At the r2SCAN level, rhombohedral LiGdSe2 (space group No. 166) shows a n(Gd 5d) per atom summed over filled states of 1.8, a n(Gd 4f) per atom summed over filled states of 7.1, a barycentre of the filled part of the Gd 4f band referenced to the valence band edge E_v of -4.46 eV, a n(Se 4p) per atom summed over filled states of 4.8 and a barycentre of the filled part of the Se 4p band referenced to the valence band edge E_v of -1.78 eV. At the r2SCAN level, YAuAl3 (space group Pnma) shows a formation energy per atom of -0.6 eV per atom. According to r2SCAN+rVV10, monoclinic Ba5AuP (space group No. 11) has a total magnetic moment per atom of 0.0 μ_B/atom. At the r2SCAN+rVV10 level, monoclinic La4GeAs2Se (space group No. 10) shows a partial DOS of Se 4p states at E_F per eV and Se atom of 0.009. According to r2SCAN+rVV10 shifted to the HSE06 gap, monoclinic CsAcSnS3 (space group No. 11) has a RI at 589 nm (almost normal to the bc plane) of 2.20, an index of refraction at 589 nm for light polarized 8° from the c-axis of 2.28 and a refractive index along the b axis at 589 nm of 3.03. At the r2SCAN level, orthorhombic Ni2RhSe4 (space group No. 74) shows a local magnetic moment on Rh of 0.05 Bohr magnetons. According to r2SCAN, tetragonal Sr2AgAu3Sn4 (space group No. 115) has a mean Bader charge on strontium atoms of 1.45 e, a mean Bader charge on silver atoms of -0.39 e, a mean Bader charge on gold atoms of -1.09 e and a mean Bader charge on tin atoms of 0.19 e. According to r2SCAN+rVV10 shifted to the HSE06 gap, triclinic C5H6AgClN4O6 (space group No. 2) has a lowest photon energy with direct absorption coefficient α_dir ≥ 1 μm⁻¹ of 4.11 eV, a calculated blueshift of the absorption onset from the bandgap of 0.11 eV, a lowest photon energy with direct absorption coefficient α_dir ≥ 10 μm⁻¹ of 4.92 eV, a direct optical absorption coefficient α at λ = 589 nm of 0.00 per μm and a maximum theoretical PV efficiency for a 0.5-micrometer-thick absorber (direct absorption only) of 0.0 %. At the r2SCAN level, V4MoMn5 (space group P4/mmm) shows an ε_2^inter(0.5 eV) of 60, an ε_2^inter(0.75 eV) of 38, an ε_2^inter(1 eV) of 26, an ε_2^inter(1.25 eV) of 26, an ε_2^inter(1.5 eV) of 22 and an ε_2^inter(2 eV) of 18. At the r2SCAN+rVV10 level, monoclinic Ba8RhIr2 (space group No. 12) shows an unscreened plasma frequency of 1.95 eV, a Fermi velocity v_F (rms) of 3.11 ×10⁵ m/s, a figure of merit ρ_0λ of 42.6 ×10⁻¹⁶ Ω m², a min. plasma freq. of 1.78 eV, a maximum plasma frequency of 2.18 eV and a resistivity–mean free path product along the best axis of 34.9 ×10⁻¹⁶ Ω m². According to r2SCAN, orthorhombic Hf2As (space group No. 62) has an ε_2^inter(3 eV) of 14 and an ε_2^inter(5 eV) of 11. At the r2SCAN level, tetragonal Zr2MnGa8 (space group No. 123) shows a partial DOS of Zr 4d states at E_F per eV and Zr atom of 0.48, a partial DOS of Mn 3d states at E_F per eV and Mn atom of 0.62, a partial DOS of Ga 4s states at E_F per eV and Ga atom of 0.071 and a partial DOS of Ga 4p states at E_F per eV and Ga atom of 0.17. According to r2SCAN, tetragonal YTiMnGe2 (space group No. 119) has a d ln μ/d ln V of the magnetic moment μ of 1.05 and a bulk modulus −V(∂P/∂V) of 88.4 GPa. At the r2SCAN+U level, orthorhombic SrCaFe2O5 (space group No. 33) shows an a-axis hole mass m_h,a of 0.40 m_0 and a b-axis hole effective mass of 0.60 m_0. According to r2SCAN, trigonal SrZrRuO6 (space group No. 163) has an unscreened plasma frequency of 0.77 eV, a Fermi velocity v_F (rms) of 0.78 ×10⁵ m/s, a figure of merit ρ_0λ of 69.1 ×10⁻¹⁶ Ω m², a min. plasma freq. of 0.67 eV, a maximum plasma frequency of 0.93 eV and a resistivity–mean free path product along the best axis of 46.9 ×10⁻¹⁶ Ω m². At the r2SCAN+rVV10 level, monoclinic C13H12N2O2 (space group No. 9) shows an energy above the convex hull of 201 meV/atom, an atomization energy per atom of 5.10 eV per atom and a density of 1.38 g/cm3.